Computed values

Within r²SCAN, CaCuAl (space group P6̄m2, hexagonal) is found to have an atomic volume of 21.3 Å³/atom.
Within r2SCAN+rVV10, NaInSe₂ (space group R3̄m, rhombohedral) is found to have a heat of formation of -1.01 eV per atom.
Within DD-r2SCANH, K2CaH4 (space group I4/mmm) is found to have a calculated band gap of 6.37 eV.
Within r²SCAN, K₄LiTa₃O₁₀ (space group P6₃mc, hexagonal) is found to have an atomic volume of 16.0 Å³/atom.
ZrTi3Sb2 (space group P4/mmm) was studied in r²SCAN, where its heat of formation equals -0.62 eV per atom.
MgTiRh₂ (space group Fm3̄m, cubic) was studied in isotropic Eliashberg theory in r2SCAN, where its r2SCAN superconducting transition temperature from isotropic Eliashberg theory equals 0.0 K.
Li₅NbAl₂ (space group R3̄m, rhombohedral) was studied in r²SCAN, where its ρ equals 2.40 g/cm3, its energy above the lowest-energy combination of other phases equals 203 meV per atom, its cohesive energy of the solid equals 2.66 eV per atom and its density of states at the Fermi level equals 0.25 per eV per atom.
sodium tetraiodoaluminate (NaAlI₄) (space group I4̄, tetragonal) was studied in r2SCAN+rVV10, where its ρ equals 3.55 g/cm3, its energy above the lowest-energy combination of other phases equals 41 meV per atom and its cohesive energy of the solid equals 2.76 eV per atom.
Within r²SCAN, K₂LaYO₄ (space group C2/m, monoclinic) is found to have a high-frequency relative permittivity of 3.41, a min ω_opt(Γ) of 98 cm-1, a highest Γ-point phonon frequency including LO–TO splitting of 519 cm-1, a lowest polar phonon frequency of 190 cm-1 and a static birefringence of 1.39.
SrCuH (space group Cmcm, orthorhombic) was studied in r²SCAN, where its ρ equals 4.26 g/cm3, its energy above the lowest-energy combination of other phases equals 136 meV per atom, its cohesive energy of the solid equals 2.90 eV per atom and its density of states at the Fermi level equals 0.24 per eV per atom.
Within r2SCAN+rVV10, K₂BeO₂ (space group P2₁/c, monoclinic) is found to have a net magnetic moment μ of 0.00 μB/atom.
Within r²SCAN, Cs₂Y₂W₃O₁₃ (space group Cmcm, orthorhombic) (spin-paired calculation) is found to have an atomic volume of 20.2 Å³/atom.
Within r²SCAN, LaPSeS₃ (space group Pnnm, orthorhombic) is found to have a r2SCAN high-frequency relative permittivity of 5.84.
AgSbI₄ (space group C2/c, monoclinic) was studied in r2SCAN+rVV10, where its atomic volume equals 37.1 Å³/atom.
Within r²SCAN, Y₄H₅ (space group P4̄2m, tetragonal) is found to have a net magnetic moment μ of 0.00 μB/atom.
CaInAl (space group P6₃mc, hexagonal) was studied in r²SCAN, where its flat-surface absorptance averaged over the solar spectrum equals 42 %, its plasmonic FOM (−Re ε/Im ε) at 300 nm equals 1.09, its 300 nm reflectivity equals 66 %, its visible light transmission (VLT) at 10 nm film thickness equals 12 % and its reflectance difference between polarizations at 300 nm equals 13 points.
Within r2SCAN+rVV10, NaGe6As6 (space group C2/m) is found to have a ρ of 4.95 g/cm3, an energy above the lowest-energy combination of other phases of 35 meV per atom, a cohesive energy of the solid of 3.48 eV per atom and a density of states at the Fermi level of 0.29 per eV per atom.
Within r2SCAN, from the optical spectrum, MgPtSi (space group Pnma, orthorhombic) is found to have a Drude plasma energy ħω_p of 5.10 eV.
Within r²SCAN, Li3MgPd2Ge2 (space group I-42d) is found to have an atomic volume of 14.3 Å³/atom.
Within r2SCAN+rVV10, cadmium indium selenide (CdIn₂Se₄) (space group P2/m, monoclinic) is found to have a heat of formation of -0.63 eV per atom.
Pb₃SnSiS₇ (space group P6₃, hexagonal) (temperature: 300) was studied in Boltzmann equation in r2SCAN, where its mean κ_lat at room temperature obtained by solving the phonon Boltzmann equation with r2SCAN force constants equals 0.50 W/mK, its 300 K lattice thermal conductivity (LTC) in the lowest-κ direction from r2SCAN Boltzmann transport calculations equals 0.38 W/mK, its lattice thermal conductivity anisotropy ratio κ_max/κ_min at room temperature (BTE, r2SCAN) equals 1.98, its r2SCAN BTE mode-averaged phonon linewidth normalized by frequency at room temperature equals 6.6 % and its relative coherence contribution to the lattice thermal conductivity at room temperature (BTE, r2SCAN) equals 49 %.
Ba₂GeSe₄ (space group P2₁/m, monoclinic) was studied in r2SCAN, of the electrons alone, at long wavelengths, where its linear birefringence equals 0.081 and its optical refractive index equals 2.346.
Within r²SCAN, LaAgPb₂ (space group P4/nmm, tetragonal) is found to have a ρ of 9.83 g/cm3, an energy above the lowest-energy combination of other phases of 58 meV per atom and a density of states at the Fermi level of 0.52 per eV per atom.
PbLuInS₄ (space group Pnma, orthorhombic) was studied in r²SCAN, where its r2SCAN high-frequency relative permittivity equals 8.16.
Within r2SCAN, from the Fermi surface, SrPtSiN (space group P4/nmm) is found to have an average plasma frequency of 3.20 eV.
Within r²SCAN, MgRh₆P₄ (space group P6̄m2, hexagonal) (wavelength: 633, thickness: 10) is found to have a 633 nm reflectivity of 49 %, a plasmonic FOM (−Re ε/Im ε) at 633 nm of 0.00, a CIELAB lightness of 73, an a* (+ red, − green) of 3, a colour coordinate b* of -1 and a C* of 3.
Hf₂TaRe (space group Fm3̄m, cubic) was studied in r2SCAN+rVV10, where its maximum local magnetic moment equals 0.92 μ_B, its μ_0M_s equals 0.00 T, its magnitude of the spin polarization at the Fermi level equals 0.0 % and its energy by which FM order is favored over the best competing order equals -59 meV per magnetic atom.
BaSb₃Te₄ (space group Pm3̄m, cubic) (wavelength: 633, thickness: 10) was studied in PBEsol, for the best-conducting or the mean polarisation, where its lowest plasmon energy ħω_p (highest-conductivity or averaged polarization) equals 4.11 eV.
Within r²SCAN, Tl2O3 (space group Pbcn) is found to have a net magnetic moment μ of 0.00 μB/atom.
Mg3PdPt2 (space group P4/mmm) was studied in r²SCAN, where its calculated band gap equals 0.00 eV.
LiMgPt₂ (space group P6̄m2, hexagonal) was studied in r²SCAN, where its heat of formation equals -0.58 eV per atom.
Cs2ZnInCl5 (space group I4/mcm) was studied in HSE, where its calculated E_g^dir equals 4.64 eV.